DFT results

| Crystal | Symmetry | Functional | MAE per unit volume [MJ/m³] | MCA energy [meV per magnetic atom] |
|---|---|---|---|---|
| La2Mg4CoPt | Amm2 | r2SCAN + SOC | 0.25 | 0.29 |
| HfCo | Immm | r2SCAN + SOC | 0.26 | 0.052 |